Calculated properties

Calculations on atomic O on the Si-terminated hexagonal MoSi2(10-11) surface (1.4 O atoms/nm², most stable site) with r2SCAN+rVV10 on rescaled rev-vdW-DF2 geometries (remark: the same calculation in rev-vdW-DF2 missed its lab check on pure metals) yield an adsorption energy (O taken from gaseous H2O minus H2, negative if exothermic) of -1.14 eV.
With RPA@PBEsol//r2SCAN+rVV10, we obtain for the reaction HF(g) → HF(surface, split or whole) on reconstruction of the clean β-phase Si<sub>3</sub>N<sub>4</sub> (0001) face, after HF adsorption (6.0 molecules nm⁻²) (1.50 nm² cell) (remark: not checked against measurements; a rebuilt layer, which a real surface needn't reach; its edge-sharing tetrahedra may be unusually reactive) a mean reaction energy (from zero up to this coverage) of -4.00 eV.
With r2SCAN+rVV10, we obtain for P [Cmce] (black-phosphorus-type structure, axes a < c < b, in shear on (010) along [101], other stresses relaxed) a stiffness of the softest long-wavelength acoustic wave (at 14% shear strain) of 0.7 GPa.
Calculations on HCOOH(ads) → COOH(ads) + H(ads) on chd-precovered (1.3 nm⁻²) Ru(0001) (1.59 nm² cell, chd: 1,3-cyclohexadiene) with r2SCAN+rVV10//rev-vdW-DF2 (remark: the same calculation in rev-vdW-DF2 missed its lab check on clean surfaces' barriers; the search may have missed a lower arrangement of the layer; any barrier to entering the layer is left out) yield an energy of the transition state relative to the gas-phase reactant of -0.93 eV.
With LAK on r2SCAN geometries, we obtain for an O atom (bonded to 3 Ga; 3.09 Å from the defect) at an O vacancy (charge +2; the missing O was bonded to 3 Ga; nearest metals Ga at 2.4 Å, Ga at 2.5 Å, Ga at 2.7 Å, Ga at 3.1 Å and Ga at 3.7 Å) in amorphous form of Ga<sub>2</sub>O<sub>3</sub> (remark: such values missed their lab check; a learned potential made the glass; includes a lasting rearrangement of the glass) a quadrupole coupling C_Q of ¹⁷O of 6.20 MHz.
With r2SCAN on r2SCAN+rVV10 geometries, we obtain for a surface Co atom (bonded to 9 Co, and to S of the adsorbate; 0.1 Å above the adsorbate-free surface's top heavy atom; one of 2 alike) beside intact adsorbed H2S on bare Co(0001) (coverage 1.19 per nm²) (remark: at best metastable, as a reacted form is lower) a Bader charge of Co (ground state) of 0.03 e, a Bader charge of Co (with the core hole, counting its charge) of -0.05 e, a local spin moment of Co (ground state) of 1.65 μB and a local spin moment of Co (with the core hole) of 0.42 μB.
With HSE06, we obtain for a vacancy of O next to interstitial H in hexagonal La2O3 [P-3m1] (charge -3, spin 1, on the O site with 4 La at a mean 2.39 Å, about C3v symmetry, nucleus: La with 7 O at 2.37 to 2.79 Å, 3.87 Å from the atom with the most spin, mean of 3 alike) (remark: hardly checked against measurements for such a metal; not fully relaxed; the orbital term is left out, and may be large; the isotropic part lacks core polarization) a principal ¹³⁹La hyperfine value (smallest in size) of -1.18 MHz, a principal ¹³⁹La hyperfine value (middle in size) of -1.85 MHz and a principal ¹³⁹La hyperfine value (largest in size) of 2.95 MHz.
Calculations on an O atom (bonded to 1 In, 2 Ga and 1 Zn; 3.35 Å from the defect) at interstitial H (charge +1; as a hydroxyl; nearest metals Ga at 2.4 Å, Ga at 2.5 Å, In at 2.7 Å, Ga at 2.9 Å and Ga at 3.0 Å) in amorphous In-Ga-Zn-O (In:Ga:Zn = 2:3:1) with LAK on r2SCAN geometries (remark: such values missed their lab check; a learned potential made the glass) yield a quadrupole coupling C_Q of ¹⁷O of 2.08 MHz.
With r2SCAN with HSE06 band edges, we obtain for a Pd-for-W substitution (Pd<sub>W</sub>) in WO<sub>3</sub> [P2<sub>1</sub>/c] (remark: a charge may not be stable; a further charge may be stable; the carriers may be the host's own) a highest stable charge of 2 e.
Calculations on an O atom (bonded to 1 In, 1 Ga and 1 Zn; 2.66 Å from the defect) at an O vacancy (charge 0; the missing O was bonded to 2 In, 1 Ga and 1 Zn; nearest metals In at 1.7 Å, In at 1.9 Å, Zn at 2.6 Å, Ga at 3.2 Å and Ga at 3.3 Å) in amorphous In-Ga-Zn-O (In:Ga:Zn = 5:1:3) with r2SCAN (remark: such values missed their lab check; a learned potential made the glass) yield a quadrupole coupling C_Q of ¹⁷O of 5.24 MHz and a field-gradient asymmetry η of 0.46.
With r2SCAN, we obtain for Pt solute in TiSi [Pnma] (rich limits set by the pure elements or spontaneous vacancies, ignoring other compounds) (remark: this method missed its lab check) an equilibrium activation energy of diffusion by Ti vacancies, from its most stable site (Ti-rich) of 9.39 eV and an equilibrium activation energy of diffusion by Ti vacancies, from its most stable site (Si-rich) of 4.56 eV.
With r2SCAN, we obtain for H interstitial at the coincidence-site-lattice interface between RuAl(110) and O-terminated α-SiO<sub>2</sub>(0001) (quartz) (one solute atom per 1.26 nm², matched at 10:6 surface cells, rotated by 0°, SiO2 strained by 1.1% and -1%) (remark: this method missed its lab check; an idealized interface, with no sites tried inside the SiO2; the partner has distorted; the fracture surfaces are metastable; may not be fully relaxed; the host has moments that may be an artifact; the interface was relaxed in a higher electronic state; the conductor would break within itself first; the bare oxygen-rich face may have a lower form) a Rice-Wang change in the work of separation per solute atom (negative if embrittling) (solute on the RuAl fracture surface) of 0.12 eV and a change in the work of separation per area (solute on the RuAl fracture surface) of 0.02 J/m².
With r2SCAN, we obtain for an O atom (bonded to 2 In and 1 Ga; to 3 In and 1 Ga without the defect; 2.74 Å from the defect) at an O vacancy holding one H (charge -1; as H on metal; the missing O was bonded to 3 In and 1 Zn; nearest metals In at 1.8 Å, In at 2.1 Å, Zn at 2.2 Å, In at 2.3 Å and Ga at 3.2 Å) in amorphous In-Ga-Zn-O (In:Ga:Zn = 2:1:1) (remark: not checked against measurements; a learned potential made the glass; it may ionize in a larger cell; metals trap two of the electrons, and in HSE06 such forms are almost never as stable as charge +1; without the cell's charged background, about 0.2 eV higher per unit of positive charge; with the core hole its sign may differ) an initial-state O 1s binding-energy shift (relative to its element's mean in the defect-free film) of -0.81 eV and an initial-state O 1s binding-energy shift (relative to the same atom without the defect) of -0.18 eV.
With r2SCAN+rVV10//rev-vdW-DF2, we obtain for Si<sub>3</sub>H<sub>8</sub> adsorbed on the PF<sub>3</sub>-precovered Si-terminated NiSi<sub>2</sub>(111) surface (1.7 PF<sub>3</sub>/nm²) (1.15 nm² cell) (remark: the same calculation in rev-vdW-DF2 missed its lab check on clean surfaces) an adsorption energy (negative if bound) of -0.56 eV and a change in adsorption energy from the clean surface (positive if weaker) of -0.05 eV.
Calculations on the Ga vacancy at the Sb core of the 90° Shockley partial in GaSb [F-43m] (Burgers vector 1/6⟨112⟩, line along ⟨110⟩, glide plane (111), core structure: glide set, with the double-period reconstruction, one defect per 17.3 Å of line) with r2SCAN yield a distance of its best site from the core's centre (charge -3) of 1.2 Å and an excess Voronoi volume of its best site in the clean core (charge -3) of 2.3 %.
With r2SCAN, we obtain for cleavage along a (10-10) plane doped with Al at Ta sites in TaN [P-6m2] (WC-type structure, 2.95 Al per nm² or 1 per 4 primitive cells of the plane, neutral cell, cut between atomic planes 1.70 Å apart, with N outermost on one side and Ta on the other) (remark: r2SCAN probably overstates the clean faces' magnetism) a largest atomic magnetic moment (at a rigid opening of 0.45 Å) of 0.38 μB, a largest atomic magnetic moment (at a rigid opening of 0.5 Å) of 0.39 μB, a largest atomic magnetic moment (at a rigid opening of 0.65 Å) of 0.41 μB, a largest atomic magnetic moment (at a rigid opening of 1.4 Å) of 0.46 μB, a largest atomic magnetic moment (at a rigid opening of 2.2 Å) of 0.57 μB and a largest atomic magnetic moment (rigidly separated, far apart) of 0.48 μB.
With ωB97M-V/SMD//B3LYP-D4, we obtain for the second intermediate in the aqueous cleavage of the Si-Ge bond of the SiGe model cluster Si(GeH<sub>3</sub>)<sub>2</sub>(OH)-GeH<sub>3</sub> by HF in the presence of H<sub>3</sub>O⁺ (3 further explicit waters, etchant at 1 mol/L, its parts already together, associative path; at this point: with the bond broken and a new group on the center) an intrinsic atomic orbital charge on the central Si of 1.12 e, an intrinsic atomic orbital charge on the leaving Ge of -0.30 e and a Si-F Wiberg bond order (new bond) of 0.56.
Calculations on CF<sub>2</sub>C(O)O* on Rh(100) with r2SCAN+rVV10//rev-vdW-DF2 (remark: the same calculation in rev-vdW-DF2 missed its lab check) yield a formation energy (against H2O(g), CH4(g), HF(g) and H2(g)) of 3.60 eV.
Calculations on the reaction Ni(iPr-dad)2* → Ni(CH3CH(CH3)NCHCHNC(CH3)CH3)(iPr-dad)* + H* on Ni/Si-terminated NiSi(111) precovered with 1.3 N(CH3)2 per nm² (1.54 nm² cell, iPr-dad: 1,4-diisopropyl-1,4-diazabutadiene) with harmonic transition-state theory on r2SCAN+rVV10//rev-vdW-DF2 (remark: the same calculation in rev-vdW-DF2 missed its lab check on clean surfaces' barriers; may be too fast, as any rise to the separated fragments isn't counted) yield a log10 of the forward rate constant in s⁻¹ (200 °C) of 7.4, a log10 of the forward rate constant in s⁻¹ (300 °C) of 8.4 and a log10 of the forward rate constant in s⁻¹ (400 °C) of 9.1.
Calculations on the gas-phase dissociative ionization e⁻ + TiCpBr2 → TiBr2⁺ + Cp + 2 e⁻ with CCSD(T)//ωB97X-D3(BJ) (remark: not checked against measurements; some of this molecule's thresholds have a large triples correction) yield a thermochemical threshold energy at 0 K of 12.28 eV.
With r2SCAN, we obtain for HfB<sub>2</sub> [P6/mmm] (AlB2-type structure, in tension along [0001], other stresses relaxed) a true tensile stress (at 1% tensile strain) of 4.13 GPa, a true tensile stress (at 2.5% tensile strain) of 10.0 GPa, a true tensile stress (at 5% tensile strain) of 19.2 GPa, a true tensile stress (at 7.5% tensile strain) of 27.1 GPa, a true tensile stress (at 10% tensile strain) of 34.1 GPa and a true tensile stress (at 12.5% tensile strain) of 40.0 GPa.
With r2SCAN, we obtain for an O atom (bonded to 2 In and 1 Zn; to 3 In and 1 Zn without the defect; 3.88 Å from the defect) at interstitial H (charge +1; as a hydroxyl; nearest metals Zn at 2.4 Å, Zn at 2.4 Å, In at 2.7 Å, In at 2.9 Å and Ga at 3.0 Å) in amorphous In-Ga-Zn oxide (In:Ga:Zn = 3:1:1) (remark: such values missed their lab check; a learned potential made the glass; the sign means little, as η is near 1) a quadrupole coupling C_Q of ¹⁷O of -4.16 MHz and a field-gradient asymmetry η of 0.96.
With r2SCAN+rVV10 on r2SCAN geometries, we obtain for the recoil ejection of Br from the surface of Br-modified Al(110) (2.2 Br nm⁻² added to the bare surface) (kick along the outward normal to the Br atom, which has 1 Br-Al bond to the surface and is outermost, 0.90 nm² cell at 0 K) (remark: the same calculation in r2SCAN missed its lab check on differences between elements' cohesive energies) a frozen-atom removal energy (to take neutral Br far away with every atom frozen) of 3.44 eV.
With r2SCAN with a full core hole, we obtain for the O atom (of those within 4 Å) whose 1s level changes most at an O vacancy (charge +2) in amorphous In-Ga-Zn-O (In:Ga:Zn = 10:1:1) (remark: such values missed their lab check; a learned potential made the glass; some sites aren't minima in HSE06; some sites include a lasting rearrangement of the glass) an onset of the O K-edge absorption (where the cross-section reaches 0.25 Mb, with 1 eV broadening, calibrated to ZnO's measured peak, mean over the 8 sites where it's bonded to 3 In and 1 Zn) of 531.24 eV, an onset of the O K-edge absorption (where the cross-section reaches 0.25 Mb, with 1 eV broadening, calibrated to ZnO's measured peak, mean over the 10 sites where it's bonded to 4 In) of 531.34 eV, a centroid of the O K-edge absorption (over 528 to 548 eV, with 1 eV broadening, calibrated to ZnO's measured peak, mean over 33 sites) of 538.23 eV, a centroid of the O K-edge absorption (over 528 to 548 eV, with 1 eV broadening, calibrated to ZnO's measured peak, lowest of 33 sites) of 537.67 eV, a centroid of the O K-edge absorption (over 528 to 548 eV, with 1 eV broadening, calibrated to ZnO's measured peak, highest of 33 sites) of 538.74 eV and a scatter (1σ) of the centroid of the O K-edge absorption (over 33 sites) of 0.25 eV.
Calculations on an ordered monolayer of the phosphonic acid C12H27O3P (R-PO(OH)2 → RPO3H* + ½ H2, R = dodecyl) on clean Ti(0001) (4.49 molecules per nm², 1 per cell) with BEEF-vdW on rev-vdW-DF2 geometries (remark: this kind of calculation missed its lab check; r2SCAN+rVV10's magnetism here may be an artefact; such changes were mostly too negative; without spin, though the layer may be magnetic) yield a change in work function on coating of -2.03 eV.
With DD-RSH-CAM, we obtain for a vanadium-for-Al substitution in ordered AlSb<sub>0.75</sub>As<sub>0.25</sub> [P-43m] (an ordered alloy) (remark: this method missed its lab check on levels) a zero phonon line (electron capture at charge 0) of 0.82 eV, a relaxation energy (electron capture at charge 0) of 0.18 eV, a mean phonon energy (electron capture at charge 0) of 26 meV, a lower bound on the Huang Rhys factor (electron capture at charge 0) of 7.0, a classical barrier to nonradiative capture (electron capture at charge 0) of 0.57 eV and an emission peak if radiative (electron capture at charge 0) of 0.64 eV.
With rev-vdW-DF2, we obtain for an ordered monolayer of the thiol C18H38S (R-SH → RS* + H*, R = octadecyl, H* on a surface anion) on bare α-Al2O3(1-102) (remark: this kind of calculation missed its lab check) a packing density with the lowest energy per molecule (out of 2.74 and 4.11) of 4.11 molecules/nm².
With r2SCAN, we obtain for S on C's site next to a vacancy of Si in 4H-SiC [P63mc] (4H polytype, charge -1, C1 but nearly Cs symmetry) a mean distance from S to 3 Si neighbours (for the defect's S) of 2.173 Å and a net spin moment of 1 μB.
With transition-state theory on r2SCAN+rVV10, we obtain for the reaction Si-Si + H2S → Si-SH + H-Si of one molecule with one Si-Si bond in a-Si:H (10% H, H<sub>12</sub>Si<sub>108</sub> cell) (at one 2.41 Å bond picked as typical, with the attacked Si bonded to 4 Si, and the leaving Si to 4 Si at angles of 90°, 107° and 118° to the bond) (remark: not checked against measurements; a learned potential made the glass; some cells of the glass have a lower form; may be several orders of magnitude too high; no tunnelling or back reaction) a log10 of the rate per bond in s⁻¹ (in equilibrium with the gas at 1 bar, 25 °C) of -21.1.
With r2SCAN on HSE06 geometries, we obtain for substitutional Pt (Pt<sub>Ge</sub>) in Ge (at the measured lattice, charge -1, spin 1/2, about Cs symmetry, nucleus: Pt with 4 Ge at 2.37 to 2.39 Å, part of the defect and with the most spin) (remark: transition-metal guests' couplings missed their lab check; sensitive to the k-mesh; rough, as it's sensitive to the k-mesh; the orbital term is left out, and may be large; in a test radical the isotropic part was over 25% off the all-electron value) an axial ¹⁹⁵Pt hyperfine coupling b (A∥ = a + 2b) of 199 MHz.
With PBEsol on r2SCAN geometries, we obtain for a Ge-for-C substitution (Ge<sub>C</sub>) in HfC [Fm-3m] (remark: not checked against measurements) a solution energy (against bulk Ge and diamond) of 3.19 eV.
Calculations on the reaction NH* → H* + N* on Sc/Si-terminated ScSi(010) (axes c < a < b) with r2SCAN+rVV10//rev-vdW-DF2 (remark: not checked against measurements) yield a reaction energy (each species adsorbed separately) of 0.01 eV.